We ran r2SCAN+rVV10//rev-vdW-DF2 on the reaction Mo((CH3)3CN)2(N(CH3)2)2* → Mo((CH3)3CN)2(CH3NCH2)(N(CH3)2)* + H* on Mo(110) precovered with 3.4 N(CH3)2 per nm² (supercell area of 1.75 nm²) (remark: the same calculation in rev-vdW-DF2 missed its lab check on clean surfaces' barriers; the layer rearranges into a higher form than its reference, and a lower one may exist; it binds differently on the clean surface) and found that its change in apparent activation energy relative to the clean surface, both measured from the gas phase is 4.62 eV.
We ran r2SCAN+rVV10//rev-vdW-DF2 on the reaction Ru(EtCp)(dmpd)* → Ru(dmpd)* + (EtCp)* on Ru(0001) precovered with 5.0 O per nm² (1.59 nm² cell, dmpd: 2,4-dimethylpentadienyl) (remark: the same calculation in rev-vdW-DF2 missed its lab check on clean surfaces' barriers; the saddle is mainly another motion than the bond's breaking; the clean surface's value is doubtful) and found that its change in apparent activation energy relative to the clean surface, both measured from the gas phase is 0.94 eV.